{"formula": "3R-MoS2", "sg": "R3m, No. 160", "case": "free-standing 2D crystal, 2-layer-thick film", "lab value": "MoS2 (P63/mmc): electron affinity 4 eV", "xc": "DFT-LDA", "remark": "doubtful", "EA [eV]": 4.32}
{"formula": "Ga2TeSe", "sg": "R3m", "case": "sheet, 1 layer", "xc": "r2SCAN+D3(BJ)", "remark": "doubtful", "EA [eV]": 4.02}
{"formula": "monoclinic NaOH", "case": "(010) slab, 8.4 Å slab", "xc": "DFT (PBEsol)", "EA [eV]": 1.48}
{"formula": "MgTiO3", "sg": "C2/m", "case": "(001) surface, 19.1 Å film", "xc": "DFT (PBEsol)", "EA [eV]": 3.63}
{"formula": "stranskiite (Zn2CuAs2O8)", "case": "(001) slab, 12.6 Å slab", "xc": "r2SCAN+D3(BJ)", "EA [eV]": 6.07}
{"formula": "Sb2SSeTe", "case": "neutral Te vacancy (3-fold site) in a sheet, 20-site supercell", "xc": "revPBE", "remark": "doubtful", "EA [eV]": 4.41}
{"formula": "GaAl3Te2Se2", "case": "free-standing 2D crystal", "xc": "DFT (PBEsol)", "remark": "doubtful", "EA [eV]": 3.71}
{"formula": "SnMgO2", "sg": "P21/m", "case": "(010) surface, 7.0 Å film", "xc": "DFT (PBEsol)", "EA [eV]": 2.91}
{"formula": "α-InCuSe2", "case": "(110) slab, 6.2 Å slab", "lab value": "InCuSe2 (I-42d): electron affinity 4.58 eV", "xc": "DFT (PBEsol)", "EA [eV]": 4.43}
{"formula": "tetragonal NaBH4", "sg": "P42/nmc, No. 137", "case": "(001) slab, 8.7 Å slab", "xc": "PBEsol+D3(BJ)", "EA [eV]": 0.87}
{"formula": "trigonal AlAuTe2", "sg": "P3m1, No. 156", "case": "(11-20) slab, 6.6 Å slab", "xc": "r2SCAN meta-GGA", "EA [eV]": 4.71}
{"formula": "tetragonal HgK2O2", "sg": "I4/mmm, No. 139", "case": "(110) slab, 8.3 Å slab", "xc": "DFT-LDA", "EA [eV]": 2.30}
{"formula": "hexagonal InTe", "sg": "P-6m2, No. 187", "case": "free-standing 2D crystal, 1L nanosheet", "xc": "DFT-LDA", "EA [eV]": 3.81}
{"formula": "chalcopyrite AgGaS2", "sg": "I-42d", "case": "(110) surface, 4.1 Å film", "xc": "DFT (PBE)", "EA [eV]": 3.86}
{"formula": "monoclinic Mo2WS3Se3", "sg": "Cm, No. 8", "case": "free-standing 2D crystal, 1L nanosheet", "xc": "PBE+D3(BJ)", "remark": "doubtful", "EA [eV]": 3.72}
{"formula": "trigonal ordered Cd0.5Zn0.5O", "sg": "P3m1, No. 156", "case": "(11-20) slab, 6.9 Å slab", "xc": "DFT (PBEsol)", "EA [eV]": 5.02}
{"formula": "PbZnSe2", "sg": "R3m", "case": "sheet, 4 layers", "xc": "HSE03", "remark": "doubtful", "EA [eV]": 4.93}
{"formula": "InGaSSe", "sg": "R3m", "case": "sheet, 2 layers", "xc": "PBE0@PBE", "remark": "doubtful", "EA [eV]": 4.09}
{"formula": "monoclinic ordered Hf0.5Zr0.5O2", "sg": "P21/m, No. 11", "case": "(010) slab, 7.1 Å slab", "xc": "LAK", "EA [eV]": 2.08}
{"formula": "ferroelectric orthorhombic HfO2", "case": "(100) slab, 5.2 Å slab", "lab value": "HfO2 (phase not stated): electron affinity 2.5 eV", "xc": "DFT (PBEsol)", "EA [eV]": 3.28}
{"formula": "monoclinic ordered PtS0.25Se1.75", "sg": "Pm, No. 6", "case": "free-standing 2D crystal, 2-layer-thick film", "xc": "rev-vdW-DF2", "remark": "doubtful", "EA [eV]": 5.00}
{"formula": "orthorhombic ordered GaP0.8As0.2", "sg": "Imm2, No. 44", "case": "(100) slab, 3.9 Å slab", "xc": "PW91", "EA [eV]": 3.70}
{"formula": "orthorhombic GaIn2AsSb2", "sg": "Imm2, No. 44", "case": "(010) slab, 13.5 Å slab", "xc": "RPBE", "EA [eV]": 4.21}
{"formula": "α-PbO2-type GeO2", "sg": "Pbcn, No. 60", "case": "(001) slab, 7.2 Å slab", "xc": "DFT (PBEsol)", "EA [eV]": 5.44}